formula & symmetry & method & remark & enthalpy of formation [eV/atom] \\
\hline
MgZrIrNi & F-43m, no. 216 & MS2 & doubtful: it includes the strain energy of another functional's geometry & -0.5 \\
Rh2AgSn & Fm-3m, no. 225 & DFT-r2SCAN & - & -0.3 \\
HgCd4SSe4 & Imm2, no. 44 & DFT-PBEsol & - & -0.5 \\
Cd2SnGeAs4 & I-4 & PET-MAD-S 1.6 (machine-learned potential) & - & -0.2 \\